Simulation summary

| Formula | System | Theory | Remark | ²H quadrupole coupling constant C_Q [MHz] | η_Q |
|---|---|---|---|---|---|
| reduced-density amorphous InGaZnO₄ (ρ = 4.75 g cm⁻³) | H atom (neighbours Ga at 1.63 Å (which has 3 O), In at 2.15 Å (4 O); nearest O at 2.79 and 2.80 Å) at an O vacancy holding one H (charge +1; as H on metal; the missing O was bonded to 2 In and 1 Ga; nearest metals Ga at 1.8 Å, In at 2.3 Å, In at 2.7 Å, Zn at 3.2 Å and In at 3.5 Å) | LAK on r2SCAN geometries | such values missed their lab check, which had only other elements; a learned potential made the glass | 0.068 | 0.25 |
| amorphous In₂O₃ (a-In₂O₃) | H atom (neighbours In at 1.75 Å (which has 5 O), In at 2.26 Å (5 O); nearest O at 2.33 and 2.45 Å) at interstitial H (charge -1; as H on metal; nearest metals In at 1.8 Å, In at 2.3 Å, In at 2.5 Å, In at 2.5 Å and In at 3.2 Å) | r²SCAN | such values missed their lab check, which had only other elements; a learned potential made the glass; usually not the lowest form at this charge | 0.060 | 0.02 |
| a-In–Ga–Zn–O with cation ratio In:Ga:Zn = 2:2:1 | H atom (neighbours In at 1.76 Å (which has 4 O), In at 2.02 Å (6 O); nearest O at 2.27 and 2.48 Å) at interstitial H (charge -1; as H on metal; nearest metals In at 1.8 Å, In at 2.0 Å, Ga at 2.8 Å, In at 3.1 Å and Zn at 3.2 Å) | r²SCAN | such values missed their lab check, which had only other elements; a learned potential made the glass; usually not the lowest form at this charge | 0.081 | 0.06 |
| amorphous In-Ga oxide (In:Ga = 1:1) | H atom (neighbours Ga at 1.54 Å (which has 3 O); nearest O at 2.66 and 2.68 Å) at an O vacancy holding one H (charge -1; as H on metal; the missing O was bonded to 2 In and 1 Ga; nearest metals In at 1.8 Å, In at 2.1 Å, Ga at 2.1 Å, In at 3.7 Å and Ga at 3.7 Å) | LAK on r2SCAN geometries | such values missed their lab check, which had only other elements; a learned potential made the glass; metals trap two of the electrons, and in HSE06 such forms are almost never as stable as charge +1 | 0.086 | 0.08 |
| a-GaZnO (Ga:Zn = 5:1) | H atom (of a hydroxyl; nearest O at 0.964 and 2.08 Å; its O has Ga at 1.88 Å (which has 5 O), Zn at 2.20 Å (5 O)) at interstitial H (charge -1; as a hydroxyl; nearest metals Ga at 2.6 Å, Zn at 2.7 Å, Ga at 3.1 Å, Ga at 3.2 Å and Ga at 3.3 Å) | HSE06 on r2SCAN geometries | such values missed their lab check, which had only other elements; a learned potential made the glass; metals trap two of the electrons, and in HSE06 such forms are almost never as stable as charge +1; includes a lasting rearrangement of the glass | 0.302 | 0.02 |
| a-GaZnO (Ga:Zn = 1:2) | H atom (of a hydroxyl; nearest O at 1.003 and 1.70 Å; its O has Ga at 1.88 Å (which has 4 O), Zn at 1.98 Å (4 O), Zn at 2.24 Å (5 O)) at interstitial H (charge +1; as a hydroxyl; nearest metals Ga at 2.4 Å, Zn at 2.5 Å, Zn at 2.5 Å, Zn at 2.6 Å and Zn at 2.8 Å) | r²SCAN | such values missed their lab check, which had only other elements; a learned potential made the glass; includes a lasting rearrangement of the glass | 0.187 | 0.07 |
| a-InGaO (In:Ga = 1:2) | H atom (of a hydroxyl; nearest O at 0.984 and 1.59 Å; its O has Ga at 1.87 Å (which has 5 O), In at 2.18 Å (6 O)) at interstitial H (charge +1; as a hydroxyl; nearest metals Ga at 2.5 Å, Ga at 2.6 Å, In at 2.7 Å, Ga at 2.7 Å and In at 2.9 Å) | r²SCAN | such values missed their lab check, which had only other elements; a learned potential made the glass; includes a lasting rearrangement of the glass | 0.224 | 0.12 |
| amorphous In-Ga-Zn oxide (In:Ga:Zn = 2:1:1) | H atom (of a hydroxyl; nearest O at 0.967 and 2.04 Å; its O has Zn at 2.11 Å (which has 4 O), In at 2.22 Å (4 O), In at 2.26 Å (7 O)) at interstitial H (charge -1; as a hydroxyl; nearest metals Ga at 2.4 Å, In at 2.5 Å, In at 2.6 Å, Zn at 2.7 Å and In at 3.0 Å) | LAK on r2SCAN geometries | such values missed their lab check, which had only other elements; a learned potential made the glass; it may ionize in a larger cell; metals trap two of the electrons, and in HSE06 such forms are almost never as stable as charge +1 | 0.288 | 0.04 |
| a-InZnO (In:Zn = 1:1) | H atom (of a hydroxyl; nearest O at 1.024 and 1.47 Å; its O has Zn at 1.97 Å (which has 4 O), Zn at 2.06 Å (4 O), Zn at 2.46 Å (5 O)) at interstitial H (charge +1; as a hydroxyl; nearest metals Zn at 2.2 Å, Zn at 2.3 Å, In at 2.4 Å, Zn at 2.8 Å and In at 2.9 Å) | r²SCAN | such values missed their lab check, which had only other elements; a learned potential made the glass | 0.139 | 0.05 |
| a-In–Ga–Zn–O with cation ratio In:Ga:Zn = 4:1:1 | H atom (neighbours In at 1.87 Å (which has 5 O), In at 2.23 Å (5 O), In at 2.25 Å (4 O); nearest O at 2.52 and 2.59 Å) at an O vacancy holding one H (charge -1; as H on metal; the missing O was bonded to 4 In; nearest metals In at 1.8 Å, In at 2.0 Å, In at 2.6 Å, In at 2.8 Å and In at 3.4 Å) | HSE06 on r2SCAN geometries | such values missed their lab check, which had only other elements; a learned potential made the glass; it may ionize in a larger cell; metals trap two of the electrons, and in HSE06 such forms are almost never as stable as charge +1 | 0.030 | 0.56 |
| amorphous In-Ga-Zn oxide (In:Ga:Zn = 2:3:1) | H atom (of a hydroxyl; nearest O at 0.985 and 1.66 Å; its O has Zn at 2.02 Å (which has 5 O), In at 2.29 Å (5 O), In at 2.34 Å (4 O)) at interstitial H (charge -1; as a hydroxyl; nearest metals Zn at 2.4 Å, In at 2.5 Å, In at 2.5 Å, In at 2.6 Å and In at 2.9 Å) | HSE06 on r2SCAN geometries | such values missed their lab check, which had only other elements; a learned potential made the glass; metals trap two of the electrons, and in HSE06 such forms are almost never as stable as charge +1; includes a lasting rearrangement of the glass | 0.223 | 0.01 |
| a-In–Ga–Zn–O with cation ratio In:Ga:Zn = 1:2:1 | H atom (of a hydroxyl; nearest O at 0.984 and 1.70 Å; its O has Ga at 2.05 Å (which has 5 O), Ga at 2.20 Å (4 O), In at 2.40 Å (7 O)) at interstitial H (charge -1; as a hydroxyl; nearest metals Ga at 2.5 Å, Ga at 2.6 Å, Ga at 2.6 Å, Ga at 2.6 Å and In at 2.6 Å) | r²SCAN | such values missed their lab check, which had only other elements; a learned potential made the glass; metals trap two of the electrons, and in HSE06 such forms are almost never as stable as charge +1 | 0.225 | 0.04 |
| a-In–Ga–Zn–O with cation ratio In:Ga:Zn = 1:1:4 | H atom (neighbours Ga at 1.53 Å (which has 3 O), In at 2.32 Å (5 O); nearest O at 2.09 and 2.52 Å) at interstitial H (charge -1; as H on metal; nearest metals Ga at 1.5 Å, In at 2.3 Å, Zn at 2.5 Å, Zn at 2.5 Å and Zn at 3.1 Å) | HSE06 on r2SCAN geometries | such values missed their lab check, which had only other elements; a learned potential made the glass; usually not the lowest form at this charge; includes a lasting rearrangement of the glass | 0.082 | 0.17 |
| a-InGaO (In:Ga = 3:1) | H atom (neighbours In at 1.80 Å (which has 4 O), In at 2.00 Å (6 O); nearest O at 2.35 and 2.35 Å) at interstitial H (charge -1; as H on metal; nearest metals In at 1.8 Å, In at 2.0 Å, Ga at 2.8 Å, In at 3.0 Å and Ga at 3.1 Å) | r²SCAN | such values missed their lab check, which had only other elements; a learned potential made the glass; usually not the lowest form at this charge | 0.075 | 0.03 |
| a-In–Ga–Zn–O with cation ratio In:Ga:Zn = 1:3:2 | H atom (neighbours Zn at 1.67 Å (which has 3 O), In at 1.81 Å (5 O); nearest O at 2.48 and 2.57 Å) at interstitial H (charge -1; as H on metal; nearest metals Zn at 1.7 Å, In at 1.8 Å, Ga at 2.8 Å, In at 3.2 Å and Zn at 3.2 Å) | r²SCAN | such values missed their lab check, which had only other elements; a learned potential made the glass; the structure isn't a minimum in HSE06; usually not the lowest form at this charge | 0.064 | 0.47 |
| amorphous In-Ga oxide (In:Ga = 1:5) | H atom (neighbours Ga at 1.68 Å (which has 4 O), Ga at 1.71 Å (3 O); nearest O at 2.50 and 2.69 Å) at an O vacancy holding one H (charge -1; as H on metal; the missing O was bonded to 3 Ga; nearest metals Ga at 1.8 Å, Ga at 1.9 Å, Ga at 2.2 Å, Ga at 3.3 Å and Ga at 3.9 Å) | r²SCAN | such values missed their lab check, which had only other elements; a learned potential made the glass; metals trap two of the electrons, and in HSE06 such forms are almost never as stable as charge +1 | 0.075 | 0.36 |
| a-InZnO (In:Zn = 1:2) | H atom (of a hydroxyl; nearest O at 0.972 and 2.21 Å; its O has Zn at 2.05 Å (which has 4 O), Zn at 2.23 Å (4 O), In at 2.29 Å (6 O), Zn at 2.44 Å (5 O)) at interstitial H (charge +1; as a hydroxyl; nearest metals Zn at 2.4 Å, Zn at 2.6 Å, Zn at 2.6 Å, In at 2.7 Å and Zn at 2.8 Å) | r²SCAN | such values missed their lab check, which had only other elements; a learned potential made the glass | 0.277 | 0.03 |
| amorphous In-Ga-Zn oxide (In:Ga:Zn = 3:1:2) | H atom (of a hydroxyl; nearest O at 0.974 and 2.76 Å; its O has Ga at 1.94 Å (which has 4 O), Zn at 2.25 Å (4 O), In at 2.27 Å (5 O)) at interstitial H (charge -1; as a hydroxyl; nearest metals Ga at 2.5 Å, In at 2.8 Å, Zn at 2.8 Å, Zn at 3.2 Å and Ga at 3.3 Å) | r²SCAN | such values missed their lab check, which had only other elements; a learned potential made the glass; it may ionize in a larger cell; metals trap two of the electrons, and in HSE06 such forms are almost never as stable as charge +1 | 0.278 | 0.03 |
| amorphous In-Ga-Zn oxide (In:Ga:Zn = 1:1:2) | H atom (neighbours Zn at 1.67 Å (which has 3 O), In at 1.88 Å (5 O); nearest O at 2.73 and 2.83 Å) at an O vacancy holding one H (charge -1; as H on metal; the missing O was bonded to 3 In and 1 Zn; nearest metals Zn at 1.9 Å, In at 2.2 Å, In at 2.6 Å, In at 3.1 Å and Zn at 3.7 Å) | r²SCAN | such values missed their lab check, which had only other elements; a learned potential made the glass; metals trap two of the electrons, and in HSE06 such forms are almost never as stable as charge +1; includes a lasting rearrangement of the glass | 0.071 | 0.22 |
| a-In–Ga–Zn–O with cation ratio In:Ga:Zn = 4:2:3 | H atom (neighbours In at 1.77 Å (which has 4 O), In at 1.86 Å (4 O); nearest O at 2.50 and 2.83 Å; H at 2.21 Å) at an O vacancy holding two H (charge 0; as two H on metals; the missing O was bonded to 3 In; nearest metals In at 2.0 Å, In at 2.2 Å, In at 2.3 Å, Ga at 3.0 Å and Zn at 3.1 Å) | r²SCAN | such values missed their lab check, which had only other elements; a learned potential made the glass | 0.093 | 0.07 |
| a-In–Ga–Zn–O with cation ratio In:Ga:Zn = 3:1:1 | H atom (neighbours Ga at 1.59 Å (which has 3 O), In at 2.15 Å (5 O); nearest O at 2.57 and 2.73 Å) at an O vacancy holding one H (charge -1; as H on metal; the missing O was bonded to 2 In and 1 Ga; nearest metals Ga at 1.9 Å, In at 2.2 Å, In at 2.5 Å, In at 3.5 Å and In at 3.7 Å) | r²SCAN | such values missed their lab check, which had only other elements; a learned potential made the glass; it may ionize in a larger cell; metals trap two of the electrons, and in HSE06 such forms are almost never as stable as charge +1 | 0.081 | 0.08 |
| amorphous Ga₂O₃ (a-Ga₂O₃) | H atom (of a hydroxyl; nearest O at 0.985 and 1.97 Å; its O has Ga at 1.89 Å (which has 4 O), Ga at 1.99 Å (5 O)) at interstitial H (charge +1; as a hydroxyl; nearest metals Ga at 2.4 Å, Ga at 2.5 Å, Ga at 2.8 Å, Ga at 3.3 Å and Ga at 3.3 Å) | HSE06 on r2SCAN geometries | such values missed their lab check, which had only other elements; a learned potential made the glass; includes a lasting rearrangement of the glass | 0.236 | 0.09 |
| a-GaZnO (Ga:Zn = 1:5) | H atom (of a hydroxyl; nearest O at 1.015 and 1.59 Å; its O has Ga at 1.91 Å (which has 4 O), Zn at 2.02 Å (4 O), Zn at 2.21 Å (4 O)) at interstitial H (charge -1; as a hydroxyl; nearest metals Zn at 2.2 Å, Ga at 2.3 Å, Zn at 2.5 Å, Zn at 2.6 Å and Zn at 2.7 Å) | HSE06 on r2SCAN geometries | such values missed their lab check, which had only other elements; a learned potential made the glass; metals trap two of the electrons, and in HSE06 such forms are almost never as stable as charge +1; includes a lasting rearrangement of the glass | 0.157 | 0.14 |